First-principles data

When CdTe/ZnₓMg₁₋ₓTe (x = 0.125) grown on Zn₀.₀₆₂₅Mg₀.₉₃₇₅Te(001) is calculated with HSE06 + spin-orbit coupling, the CBO (second layer − the first layer) is 0.912 eV, the VBO (first layer − the second layer) is 0.647 eV, the theoretical E_g(first layer) is 1.25 eV and the theoretical E_g(second layer) is 2.81 eV.

We ran HSE06 + spin-orbit coupling on InP/ZnₓCd₁₋ₓSe (x = 0.625) grown on InP(110) (remark: this method failed a lab check: barrier for electrons) and found that its CBO (second layer − the first layer) is -0.0279 eV.

We ran HSE06 + spin-orbit coupling on In₀.₁₈₇₅Al₀.₃₇₅Ga₀.₄₃₇₅As/GaAs₁₋ₓSbₓ (x = 0.1875) grown on GaAs(001) and found that its CBO (second layer − the first layer) is -0.166 eV, its VBO (first layer − the second layer) is -0.445 eV, its theoretical E_g(first layer) is 1.60 eV and its theoretical E_g(second layer) is 0.989 eV.

We ran HSE06 + spin-orbit coupling on Si₁₋ₓGeₓ (x = 0.71875)/Si₁₋ₓGeₓ (x = 0.46875) grown on Si₀.₇₅Ge₀.₂₅(001) and found that its CBO (second layer − the first layer) is -0.0943 eV, its VBO (first layer − the second layer) is 0.264 eV, its theoretical E_g(first layer) is 0.750 eV and its theoretical E_g(second layer) is 0.920 eV.

We ran a dielectric-dependent hybrid + spin-orbit coupling on LaₓY₁₋ₓInO₃ (x = 0.5)/BaₓSr₁₋ₓTiO₃ (x = 0.5) grown on NdScO₃(001) (remark: this method failed a lab check: barrier for electrons) and found that its CBO (second layer − the first layer) is -1.39 eV.

When BiGaO₃/KNbO₃ grown on KTaO₃(001) is calculated with a dielectric-dependent hybrid + spin-orbit coupling (remark: this method failed a lab check: barrier for electrons), the CBO (second layer − the first layer) is -0.693 eV.

When Hg0.6875Cd0.0625Mg0.25S0.6875Te0.3125/ZnSe0.1875Te0.8125 on ZnTe(110) is calculated with HSE06 + spin-orbit coupling, the CBO (second layer − the first layer) is 1.35 eV, the VBO (first layer − the second layer) is -0.343 eV, the theoretical E_g(first layer) is 0.714 eV and the theoretical E_g(second layer) is 1.72 eV.

We ran HSE06 + spin-orbit coupling on AlₓGa₁₋ₓAs (x = 0.6875)/In₀.₁₈₇₅Al₀.₅₆₂₅Ga₀.₂₅As grown on In₀.₁₈₇₅Al₀.₅₆₂₅Ga₀.₂₅As(110) and found that its CBO (second layer − the first layer) is -0.0713 eV, its VBO (first layer − the second layer) is -0.0360 eV, its theoretical E_g(first layer) is 1.92 eV and its theoretical E_g(second layer) is 1.81 eV.

When GaN/In₀.₁₈₇₅Al₀.₂₅Ga₀.₅₆₂₅N grown on GaN(10−10) is calculated with HSE06 + spin-orbit coupling, the CBO (second layer − the first layer) is -0.210 eV, the theoretical E_g(first layer) is 3.22 eV and the theoretical E_g(second layer) is 3.07 eV.

We ran HSE06 + spin-orbit coupling on Si₁₋ₓGeₓ (x = 0.90625)/ZnS₀.₅Se₀.₃₁₂₅Te₀.₁₈₇₅ grown on GaAs(110) (remark: this method failed a lab check: barrier for electrons) and found that its CBO (second layer − the first layer) is 0.0715 eV.

We ran HSE06 + spin-orbit coupling on InP/In₀.₀₆₂₅Al₀.₃₇₅Ga₀.₅₆₂₅As grown on InP(110) and found that its CBO (second layer − the first layer) is 0.0253 eV, its VBO (first layer − the second layer) is -0.395 eV, its theoretical E_g(first layer) is 1.38 eV and its theoretical E_g(second layer) is 1.01 eV.

When KTaₓSb₁₋ₓO₃ (x = 0.75)/Sr₀.₅Ca₀.₅Sn₀.₂₅Ti₀.₇₅O₃ grown on K₀.₅Ag₀.₅TaO₃(001) is calculated with a dielectric-dependent hybrid + spin-orbit coupling (remark: this method failed a lab check: barrier for electrons), the CBO (second layer − the first layer) is 0.178 eV.

We ran HSE06 + spin-orbit coupling on InₓAl₁₋ₓP (x = 0.875)/InAs₁₋ₓPₓ (x = 0.1875) grown on InP(110) and found that its CBO (second layer − the first layer) is -0.429 eV, its VBO (first layer − the second layer) is -0.567 eV, its theoretical E_g(first layer) is 1.54 eV and its theoretical E_g(second layer) is 0.541 eV.

We ran HSE06 + spin-orbit coupling on ZnS₁₋ₓSeₓ (x = 0.375)/Zn₀.₅₆₂₅Mg₀.₄₃₇₅S₀.₆₂₅Se₀.₃₇₅ grown on Zn₀.₅₆₂₅Mg₀.₄₃₇₅S₀.₆₂₅Se₀.₃₇₅(001) and found that its CBO (second layer − the first layer) is 0.121 eV, its VBO (first layer − the second layer) is 0.397 eV, its theoretical E_g(first layer) is 2.72 eV and its theoretical E_g(second layer) is 3.24 eV.

When InₓGa₁₋ₓAs (x = 0.75)/GaSb grown on GaSb(001) is calculated with HSE06 + spin-orbit coupling, the CBO (second layer − the first layer) is 0.875 eV, the VBO (first layer − the second layer) is -0.479 eV, the theoretical E_g(first layer) is 0.194 eV and the theoretical E_g(second layer) is 0.589 eV.

When InₓAl₁₋ₓAs (x = 0.25)/InₓAl₁₋ₓP (x = 0.8125) grown on InP(110) is calculated with HSE06 + spin-orbit coupling, the CBO (second layer − the first layer) is -0.306 eV, the VBO (first layer − the second layer) is 0.207 eV, the theoretical E_g(first layer) is 1.71 eV and the theoretical E_g(second layer) is 1.61 eV.